{"compound": "LaNiAuAl2", "space_group": "P4/nmm, no. 129", "method": "r²SCAN", "real part ε1 of the complex permittivity for 633 nm light": -4.0, "absorptive part ε2 of the complex permittivity for 633 nm light": 14}
{"compound": "HfTiFeIr", "space_group": "F-43m", "method": "r²SCAN", "real part ε1 of the complex permittivity for 633 nm light": 1.6, "absorptive part ε2 of the complex permittivity for 633 nm light": 26}
{"compound": "Ba4AuSb2", "space_group": "R-3m, no. 166", "method": "r2SCAN+rVV10", "real part ε1 of the complex permittivity for 633 nm light": 10, "absorptive part ε2 of the complex permittivity for 633 nm light": 6.4}
{"compound": "Sc6Rh5", "space_group": "Immm, no. 71", "method": "r²SCAN", "real part ε1 of the complex permittivity for 633 nm light": -3.4, "absorptive part ε2 of the complex permittivity for 633 nm light": 10}
{"compound": "Pa5Zr", "space_group": "C2/m, no. 12", "method": "r²SCAN", "real part ε1 of the complex permittivity for 633 nm light": -23, "absorptive part ε2 of the complex permittivity for 633 nm light": 34}
{"compound": "Sr2PdRhN2", "space_group": "Pmmm, no. 47", "method": "r²SCAN", "real part ε1 of the complex permittivity for 633 nm light": 0.58, "absorptive part ε2 of the complex permittivity for 633 nm light": 3.6}
{"compound": "ScCoNiZn", "space_group": "F-43m", "method": "r²SCAN", "real part ε1 of the complex permittivity for 633 nm light": -4.6, "absorptive part ε2 of the complex permittivity for 633 nm light": 23}
{"compound": "Pt2MnSi", "space_group": "Cmcm, no. 63", "method": "r²SCAN", "real part ε1 of the complex permittivity for 633 nm light": 6.7, "absorptive part ε2 of the complex permittivity for 633 nm light": 19}
{"compound": "FeAu5", "space_group": "P-62m, no. 189", "method": "r²SCAN", "real part ε1 of the complex permittivity for 633 nm light": -10, "absorptive part ε2 of the complex permittivity for 633 nm light": 15}
{"compound": "SrPtSi2", "space_group": "Cmcm", "method": "r²SCAN", "real part ε1 of the complex permittivity for 633 nm light": -0.78, "absorptive part ε2 of the complex permittivity for 633 nm light": 11}
{"compound": "Sc6AsP2Se3", "space_group": "C2/m, no. 12", "method": "r²SCAN", "real part ε1 of the complex permittivity for 633 nm light": 5.5, "absorptive part ε2 of the complex permittivity for 633 nm light": 5.3}
{"compound": "Pd8Ga", "space_group": "I4/mmm, no. 139", "method": "r²SCAN", "real part ε1 of the complex permittivity for 633 nm light": -14, "absorptive part ε2 of the complex permittivity for 633 nm light": 17}
{"compound": "Au6Zn2In", "space_group": "C2/m, no. 12", "method": "r²SCAN", "real part ε1 of the complex permittivity for 633 nm light": -24, "absorptive part ε2 of the complex permittivity for 633 nm light": 12}
{"compound": "Ru5CuGa6", "space_group": "Immm", "method": "r²SCAN", "real part ε1 of the complex permittivity for 633 nm light": 2.2, "absorptive part ε2 of the complex permittivity for 633 nm light": 18}
{"compound": "La2Cu3AgGe4", "space_group": "P-4m2, no. 115", "method": "r²SCAN", "real part ε1 of the complex permittivity for 633 nm light": 1.7, "absorptive part ε2 of the complex permittivity for 633 nm light": 19}
{"compound": "Zr6CuZn", "space_group": "Pm-3, no. 200", "method": "r²SCAN", "real part ε1 of the complex permittivity for 633 nm light": -11, "absorptive part ε2 of the complex permittivity for 633 nm light": 24}
{"compound": "Ti2Rh3Ir3", "space_group": "Pmmm", "method": "r²SCAN", "real part ε1 of the complex permittivity for 633 nm light": 13, "absorptive part ε2 of the complex permittivity for 633 nm light": 43}
{"compound": "Ca12Ag6In", "space_group": "Im-3, no. 204", "method": "r²SCAN", "real part ε1 of the complex permittivity for 633 nm light": -9.1, "absorptive part ε2 of the complex permittivity for 633 nm light": 11}
{"compound": "Zr2Pd2In", "space_group": "P42/mnm, no. 136", "method": "r²SCAN", "real part ε1 of the complex permittivity for 633 nm light": 3.6, "absorptive part ε2 of the complex permittivity for 633 nm light": 25}
{"compound": "HfCo4Ga", "space_group": "F-43m, no. 216", "method": "r²SCAN", "real part ε1 of the complex permittivity for 633 nm light": -2.5, "absorptive part ε2 of the complex permittivity for 633 nm light": 33}
{"compound": "Mg3RuGa2", "space_group": "Immm, no. 71", "method": "r²SCAN", "real part ε1 of the complex permittivity for 633 nm light": -1.9, "absorptive part ε2 of the complex permittivity for 633 nm light": 18}
{"compound": "CaAu4As", "space_group": "F-43m, no. 216", "method": "r²SCAN", "real part ε1 of the complex permittivity for 633 nm light": 20, "absorptive part ε2 of the complex permittivity for 633 nm light": 26}
{"compound": "Sc4Mg5Ni2", "space_group": "P2/m", "method": "r²SCAN", "real part ε1 of the complex permittivity for 633 nm light": -5.8, "absorptive part ε2 of the complex permittivity for 633 nm light": 12}
{"compound": "Ag2Zn2Al3", "space_group": "P21/c, no. 14", "method": "r²SCAN", "real part ε1 of the complex permittivity for 633 nm light": -28, "absorptive part ε2 of the complex permittivity for 633 nm light": 30}
{"compound": "ZrNbNi", "space_group": "P21/m, no. 11", "method": "r²SCAN", "real part ε1 of the complex permittivity for 633 nm light": -6.8, "absorptive part ε2 of the complex permittivity for 633 nm light": 28}
{"compound": "Sc2Pd3", "space_group": "Cmcm", "method": "r²SCAN", "real part ε1 of the complex permittivity for 633 nm light": -0.52, "absorptive part ε2 of the complex permittivity for 633 nm light": 8.8}
{"compound": "Y6P2TeSe3", "space_group": "C2/m, no. 12", "method": "r²SCAN", "real part ε1 of the complex permittivity for 633 nm light": -0.91, "absorptive part ε2 of the complex permittivity for 633 nm light": 3.1}
{"compound": "Th8Al4H11", "space_group": "P-42m", "method": "r²SCAN", "real part ε1 of the complex permittivity for 633 nm light": -5.8, "absorptive part ε2 of the complex permittivity for 633 nm light": 22}
{"compound": "Ca2LaPd2", "space_group": "P21/m, no. 11", "method": "r²SCAN", "real part ε1 of the complex permittivity for 633 nm light": -3.9, "absorptive part ε2 of the complex permittivity for 633 nm light": 11}
{"compound": "Ir2InB", "space_group": "Imm2, no. 44", "method": "r²SCAN", "real part ε1 of the complex permittivity for 633 nm light": 3.9, "absorptive part ε2 of the complex permittivity for 633 nm light": 20}
{"compound": "Pd17Se15", "space_group": "Pm-3m, no. 221", "method": "r²SCAN", "real part ε1 of the complex permittivity for 633 nm light": 4.7, "absorptive part ε2 of the complex permittivity for 633 nm light": 16}
{"compound": "Gd6C3Cl5", "space_group": "C2/m, no. 12", "method": "r²SCAN", "real part ε1 of the complex permittivity for 633 nm light": 5.5, "absorptive part ε2 of the complex permittivity for 633 nm light": 4.1}